Calculated properties

| crystal | system | functional | remark | result |
|---|---|---|---|---|
| cyclo[CH2CH2CHCHCH] adsorbed on Si/Ti-terminated C54-TiSi2(131) (axes a < b < c) | - | r2SCAN+rVV10//rev-vdW-DF2 | the same calculation in rev-vdW-DF2 missed its lab check | formation energy (against CH4(g) and H2(g)) 4.64 eV |
| CCCC(ads) on Al3Ta(110) with Al termination | - | rev-vdW-DF2 | this method missed its lab check | formation energy (against CH4(g) and H2(g)) 7.48 eV |
| CCHCCHCHO adsorbed on the Ru(0001) surface | - | optB88-vdW//rev-vdW-DF2 | the same calculation in rev-vdW-DF2 missed its lab check | formation energy (against CH4(g), H2O(g) and H2(g)) 4.66 eV |
| Mo(C2H4)F4 adsorbed on the Mo(110) surface | - | optB88-vdW//rev-vdW-DF2 | the same calculation in rev-vdW-DF2 missed its lab check; some starts fell apart, so it may be short-lived | formation energy (against Mo(s), CH4(g), HF(g) and H2(g)) -3.22 eV |
| F interstitial in amorphous In-Ga-Zn-O (In:Ga:Zn = 5:1:6) | at a site where it rests at charge -1 as a fluoride ion, with F bonded to Ga at 2.02 Å, In at 2.32 Å, Zn at 2.46 Å, Fermi level at the conduction band minimum, against ½F2 | DFT-HSE06 | a learned potential made the glass; not checked against measurements; one site in one model; includes a lasting rearrangement of the glass | formation energy (charge -1) -3.11 eV |
| AlH adsorbed on the Ir(111) surface | - | rev-vdW-DF2 | this method missed its lab check | formation energy (against Al(s) and H2(g)) -1.72 eV |
| extra H atom at an interstitial site near the amorphous ZrO2/amorphous Al2O3 interface | 0.6 Å into a-Al2O3 from interface 1, q = +1: 1 O neighbors, q = -1: 1 Al + 1 Zr neighbors, EF = E_VBM(a-ZrO2), H2 molecule reference | DFT-HSE06 | one site in one model; the H stays a proton, with its electrons on the stack's own atoms; not checked against measurements | formation energy (charge 0) 1.40 eV |
| chlorine substituting for oxygen in amorphous indium gallium oxide with In:Ga = 1:5 | at an O site with original Ga–O bond lengths of 1.83, 1.95 and 1.95 Å, EF at the CBM, referenced to ½Cl2 and ½O2 | HISS | a learned potential made the glass; not checked against measurements; one site in one model | formation energy (charge +1) 2.50 eV; formation energy (charge -1) 2.86 eV |
| hole-induced peroxide defect (self-trapped holes, net charge +2) in amorphous In-Ga-Zn oxide of atomic ratio In:Ga:Zn = 1:2:1 | on atoms within a few Å of an O site at the top of the valence band, originally bonded to Ga at 1.92 Å, Zn at 1.92 Å, Zn at 1.95 Å, In at 2.41 Å, Fermi level at the conduction band minimum, against the perfect film | DFT-HSE06 | a learned potential made the glass; not checked against measurements, and a related check on crystals missed; one site in one model | formation energy (charge +2) 2.71 eV |
| SiClF2(ads) on Mo3Si(110) with Si termination | - | RPBE//rev-vdW-DF2 | the same calculation in rev-vdW-DF2 missed its lab check | formation energy (against HF(g), SiH4(g), HCl(g) and H2(g)) -3.43 eV |
| SiF adsorbed on Si-terminated IrSi(011) (axes b < a < c) | - | optB88-vdW//rev-vdW-DF2 | the same calculation in rev-vdW-DF2 missed its lab check | formation energy (against HF(g), SiH4(g) and H2(g)) -2.09 eV |
| fluorine substituting for oxygen in amorphous indium zinc oxide with In:Zn = 1:3 | O site, originally CN = 4 with r(O–Zn) = 1.92, 2.15 Å and r(O–In) = 2.17, 2.43 Å, EC − EF = 0, w.r.t. ½F2 and ½O2 | DD-PBE0 | a learned potential made the glass; not checked against measurements; one site in one model | formation energy (charge +1) -0.97 eV |
| Ni(CH3N(CH3)CH2CHN(CH3)CH3)Cl2 adsorbed on Si-terminated NiSi2(111) | - | rev-vdW-DF2 | this method missed its lab check; some starts fell apart, so it may be short-lived | formation energy (against Ni(s), CH4(g), NH3(g), HCl(g) and H2(g)) 4.50 eV |
| c-CH2CH2CH2CH2CH/Ni(111) | - | rev-vdW-DF2 | this method missed its lab check | formation energy (against CH4(g) and H2(g)) 3.63 eV |
| F on O's site in amorphous InGaZnO4 (cooled at 270 K/ps) | at an O site originally bonded to Zn at 1.89 Å, Zn at 1.95 Å, Zn at 2.10 Å, In at 2.17 Å, Fermi level at the conduction band minimum, against ½F2 and ½O2 | DFT-HSE06 | a learned potential made the glass; not checked against measurements; one site in one model | formation energy (charge +1) -0.55 eV |
| Al(CH3CH(CH2)CH3)(EtCp) adsorbed on Al-terminated RuAl(100) | - | rev-vdW-DF2 | this method missed its lab check | formation energy (against Al(s), CH4(g) and H2(g)) 8.22 eV |
| CH3CH(CH3)NC(CH3)(O)NCH(CH3)CH3 adsorbed on the Co(0001) surface | - | optB88-vdW//rev-vdW-DF2 | the same calculation in rev-vdW-DF2 missed its lab check | formation energy (against CH4(g), NH3(g), H2O(g) and H2(g)) 6.34 eV |
| CCCCC adsorbed on Si-terminated MnP-type RhSi(011) (axes b < a < c) | - | RPBE//rev-vdW-DF2 | the same calculation in rev-vdW-DF2 missed its lab check | formation energy (against CH4(g) and H2(g)) 11.53 eV |
| O interstitial in amorphous In-Ga-Zn-O (In:Ga:Zn = 1:3:6) | at a site where it rests at charge 0 as a peroxide ion, with O bonded to Ga at 1.93 Å, Ga at 1.95 Å, and O bonded to Zn at 1.97 Å, Zn at 2.05 Å, Fermi level at the conduction band minimum, against ½O2 | DFT-r2SCAN | a learned potential made the glass; not checked against measurements, and a related check on crystals missed; one site in one model | formation energy (charge 0) 0.78 eV; formation energy (charge -2) -1.22 eV |
| Rh(EtCp) adsorbed on Rh(111) precovered with 3.0 I per nm² | supercell area of 1.01 nm² | rev-vdW-DF2 | this method missed its lab check on clean surfaces | formation energy (against Rh(s), CH4(g) and H2(g)) 6.09 eV; change in adsorption energy from the clean surface (positive if weaker) 0.13 eV |
| an interstitial O2 molecule in amorphous In-Ga-Zn oxide (In:Ga:Zn = 1:4:1) | at a site beside a void where it rests at charge 0 as a triplet O2 molecule, with O bonded to Zn at 2.37 Å, and O bonded to Zn at 2.50 Å, Fermi level at the conduction band minimum, against O2 gas | HISS | a learned potential made the glass; not checked against measurements, and a related check on crystals missed; without dispersion; one site in one model | formation energy (charge 0) 0.82 eV; formation energy (charge -1) -0.60 eV; formation energy (charge -2) -1.27 eV |
| H_i near the Si3N4/Al0.25Ga0.75N interfaces (polar faces of Al0.25Ga0.75N) | 3.6 Å into the Al0.25Ga0.75N from interface 1, the metal face, (0001), of Al0.25Ga0.75N against Si3N4, bonded to 1 N at charge +1, bonded to 1 Al + 2 Ga at charge -1, Fermi level at the VBM of Al0.25Ga0.75N, against H2 molecules | DFT-HSE06 | one site in one model; the H stays a proton, with its electrons on the stack's own atoms; not checked against measurements | formation energy (charge 0) 2.47 eV |
| N on O's site in amorphous In-Zn oxide (In:Zn = 1:2) | mean over sites, Fermi level at the conduction band minimum, against ½N2 and ½O2 | DFT-r2SCAN | a learned potential made the glass; not checked against measurements, and a related check on crystals missed; a single hole may be bound too weakly | formation energy (charge 0) 4.53 eV |
| extra H2O (molecular or dissociated to form two hydroxyls) in amorphous In2O3 | mean over sites beside voids, Fermi level at the conduction band minimum, against water vapour | DFT-HSE06 | a learned potential made the glass; not checked against measurements, and a related check on crystals missed; without dispersion | formation energy (charge 0, as two hydroxyls) -1.14 eV; formation energy (charge 0, as a whole molecule) -0.46 eV |
| NH adsorbed on the W(110) surface | - | r2SCAN+rVV10//rev-vdW-DF2 | the same calculation in rev-vdW-DF2 missed its lab check | formation energy (against NH3(g) and H2(g)) -1.72 eV |
| MoF adsorbate on the silicon-terminated (112) face of tetragonal-phase MoSi2 | - | optB88-vdW//rev-vdW-DF2 | the same calculation in rev-vdW-DF2 missed its lab check; some starts fell apart, so it may be short-lived | formation energy (against Mo(s), HF(g) and H2(g)) -1.17 eV |
| CH2 adsorbed on the Si-terminated TiSi(210) surface (b < c < a) | - | optB88-vdW//rev-vdW-DF2 | the same calculation in rev-vdW-DF2 missed its lab check | formation energy (against CH4(g) and H2(g)) 0.65 eV |
| CH3CHCH adsorbate on the silicon-terminated (112) face of tetragonal-phase WSi2 | - | optB88-vdW//rev-vdW-DF2 | the same calculation in rev-vdW-DF2 missed its lab check | formation energy (against CH4(g) and H2(g)) 2.02 eV |
| a-Ga2O3:F_i | fluoride site in the -1 state, F bound to 3 Ga (2.03, 2.06, 2.29 Å), EF at the CB edge, vs. ½F2 | HSE06 (relaxed in HSE06) | a learned potential made the glass; not checked against measurements; one site in one model | formation energy (charge -1) -3.75 eV |
| interstitial F in amorphous In-Ga-O with an In/Ga atomic ratio of 1/1 | site where it relaxes to a fluoride ion in the -1 charge state, F coordinated to Ga (1.99 Å) and In (2.11 Å), Fermi level at the CBM, relative to ½F2 | DFT-r2SCAN | a learned potential made the glass; not checked against measurements; one site in one model | formation energy (charge -1) -3.04 eV |
| extra O atom at an interstitial site near the amorphous HfO2/amorphous InGaZn4O7 interface | 1.2 Å into a-HfO2 from interface 1, q = +2: 2 O neighbors, q = -2: 2 Hf + 1 Zn neighbors, EF = E_VBM(a-InGaZn4O7), O2 molecule reference | DFT-HSE06 | one site in one model; includes a wider rearrangement of the stack; the defect moves or rebonds away from this site; not checked against measurements | formation energy (charge -2) 4.38 eV |
| interstitial O in amorphous In-Zn-O with an In/Zn atomic ratio of 1/5 | at a site where it rests at charge 0 as a peroxide ion, with O bonded to Zn at 1.99 Å, In at 2.21 Å, and O bonded to Zn at 2.03 Å, In at 2.20 Å, In at 2.47 Å, Fermi level at the conduction band minimum, against ½O2 | HSE06 (relaxed in HSE06) | a learned potential made the glass; not checked against measurements, and a related check on crystals missed; one site in one model | formation energy (charge 0) 0.70 eV; formation energy (charge -2) -0.77 eV |